DFT results

[DFT-LDA] a bilayer of α-In2Se3 (fourfold side up) on α-In2Se3 (fourfold side down) sliding from AbBcA BaCcB to AbBcA CbAaC stacking, sites lettered from the bottom, anions in capitals (remark: not checked against measurements; a layer's own planes slip at some shifts, so it may keep its form only by symmetry; a change to the β form may be easier than sliding): sliding barrier = 25.07 meV per unit cell, sliding barrier per area = 1.826 meV/Å²
[r2SCAN+rVV10] monolayer PtSe2 sliding on monolayer HfS2 from the antiparallel AbC AcB to the antiparallel AbC BaC configuration, registry given bottom first, anions in caps, strained to a shared lattice constant a (remark: not checked against measurements): sliding barrier (out of AbC AcB stacking) = 21.80 meV per unit cell, sliding barrier per area (out of AbC AcB stacking) = 1.882 meV/Å², sliding barrier (out of AbC BaC stacking) = 6.97 meV per unit cell, peak interlayer shear stress (out of AbC AcB stacking) = 381 MPa
[optB86b-vdW] an antiparallel bilayer of ZrSe2 sliding from AbC AcB to AbC BaC stacking, under a vertical pressure of 2 GPa, sites lettered from the bottom, anions in capitals (remark: not checked against measurements; sensitive to the choice of valence shells): sliding barrier = 24.88 meV per unit cell, sliding barrier per area = 2.029 meV/Å², peak interlayer shear stress = 468 MPa
[optB86b-vdW] bilayer of α-In2Se3-type Ga2Se3 (fourfold side up) on α-In2Se3-type Ga2Se3 (fourfold side down) sliding from AbBcA BcAaB to AbBcA CaBbC stacking, stacking sequence read from the bottom up, capital letters denote anions (remark: not checked against measurements; sensitive to the choice of valence shells; a change to the β form may be easier than sliding): sliding barrier (out of AbBcA BcAaB stacking) = 26.85 meV per unit cell, sliding barrier per area (out of AbBcA BcAaB stacking) = 2.147 meV/Å², sliding barrier (out of AbBcA CaBbC stacking) = 10.98 meV per unit cell
[r2SCAN+rVV10] antiparallel bilayer of CdI2-type PbCl2 on InSe sliding from AbbA BaC to AbbA CbA stacking, registry given bottom first, anions in caps, strained to a shared lattice constant a (remark: not checked against measurements): sliding barrier (out of AbbA BaC stacking) = 20.56 meV per unit cell, sliding barrier per area (out of AbbA BaC stacking) = 1.433 meV/Å², sliding barrier (out of AbbA CbA stacking) = 15.72 meV per unit cell, peak interlayer shear stress (out of AbbA BaC stacking) = 293 MPa
[rev-vdW-DF2] a parallel bilayer of MoSe2 sliding from AbA BcB to AbA CaC stacking, under a vertical pressure of 1 GPa, sites lettered from the bottom, anions in capitals (remark: not checked against measurements; sensitive to the choice of valence shells): sliding barrier = 24.30 meV per unit cell, sliding barrier per area = 2.586 meV/Å², peak interlayer shear stress = 687 MPa
[optB86b-vdW] an antiparallel bilayer of HfSe2 sliding from AbC AcB to AbC BaC stacking, under a vertical pressure of 2 GPa, sites lettered from the bottom, anions in capitals (remark: not checked against measurements; sensitive to the choice of valence shells): sliding barrier = 25.10 meV per unit cell, sliding barrier per area = 2.085 meV/Å², peak interlayer shear stress = 486 MPa
[r2SCAN+rVV10] monolayer PtSe2 sliding on monolayer SnS2 from the antiparallel AbC AcB to the antiparallel AbC BaC configuration, registry given bottom first, anions in caps, strained to a shared lattice constant a (remark: not checked against measurements): sliding barrier (out of AbC AcB stacking) = 22.13 meV per unit cell, sliding barrier per area (out of AbC AcB stacking) = 1.896 meV/Å², sliding barrier (out of AbC BaC stacking) = 11.62 meV per unit cell, peak interlayer shear stress (out of AbC AcB stacking) = 400 MPa
[r2SCAN+rVV10] bilayer of α-In2Se3-type Ga2S3 (fourfold side down) on α-In2Se3-type Ga2S3 (fourfold side up) sliding from AcBbA BcCaB to AcBbA CaAbC stacking, stacking sequence read from the bottom up, capital letters denote anions (remark: not checked against measurements; a change to the β form may be easier than sliding): sliding barrier = 14.25 meV per unit cell, sliding barrier per area = 1.275 meV/Å²
[DFT-LDA] bilayer of α-In2Se3-type In2S3 (fourfold side down) on α-In2Se3-type In2S3 (fourfold side up) sliding from AcBbA BcCaB to AcBbA CaAbC stacking, stacking sequence read from the bottom up, capital letters denote anions (remark: not checked against measurements; a layer's own planes slip at some shifts, so it may keep its form only by symmetry; a change to the β form may be easier than sliding): sliding barrier = 20.57 meV per unit cell, sliding barrier per area = 1.624 meV/Å²